| Formula | Symmetry | System | Method | Remark | Largest atomic magnetic moment [μB] |
|---|---|---|---|---|---|
| ScAl | Pm-3m | freestanding 0.49-nm-thick (111)-oriented thin film, 5 atomic layers, both faces Al-terminated | PBEsol on rescaled r2SCAN geometries | partly reconstructed from the ideal cut; functionals differ widely on its moments | 0.00 |